Calculated properties

CHGNet 0.3.0 (machine-learned potential) run on Ga6Te5Se, nanosheet (remark: doubtful: the cell and its end members may not have kept one structure) finished: energy of mixing from GaSe and GaTe as such sheets = 4.543 meV/atom